1. γ-InSe (R3m) doped with Cl on 6.25% of the Se sites (1.1×10²¹ cm⁻³), bulk layered host, neutral dopant superlattice, site next to 3 In on the +z side of its layer, pristine r2SCAN+rVV10 lattice constants, without spin-orbit coupling: TASK on r²SCAN+rVV10 geometries (remark: not checked against measurements; a negative gap means that bands overlap; its carriers are neither clearly free nor bound) energy separation of filled and empty bands in the doped crystal at the calculated k-points -0.315 eV
2. F-43m phase of SiGe with O-for-Si substitution at 6.25% of the Si positions (doping level 1.5×10²¹ cm⁻³), ordered alloy, periodic array of neutral dopants, at the undoped r2SCAN lattice, site symmetry mm2, no spin-orbit coupling: TASK on r²SCAN geometries (remark: not checked against measurements; the host is distorted throughout the cell; another form is close in energy, and other methods may prefer it; other states lie between the host-like edges) energy separation of filled and empty bands in the doped crystal at the calculated k-points 0.241 eV
3. MgZnO2 (Pmc21) with Hf on 12.5% of the Zn sites (2.6×10²¹ cm⁻³), ordered alloy, periodic array of neutral dopants, at the undoped r2SCAN lattice, no spin-orbit coupling: HSE06 on r²SCAN geometries (remark: not checked against measurements; the host is distorted throughout the cell) energy separation of filled and empty bands in the doped crystal at the calculated k-points 2.024 eV
4. substitutionally Si-doped Zn2SnO4 (P4122) (12.5% of Sn sites, 1.5×10²¹ cm⁻³), periodic neutral impurities, r2SCAN lattice of the undoped host, spin-orbit coupling neglected: TASK on r²SCAN geometries (remark: not checked against measurements; other states lie between the host-like edges) energy separation of filled and empty bands in the doped crystal at the calculated k-points 2.804 eV